r²SCAN gives Ge4Se5O3 in P1 (remark: doubtful: the cell and its end members may not have kept one structure) an energy of mixing from GeO2 and GeSe2 in the P41212 structure of 81.36 meV/atom.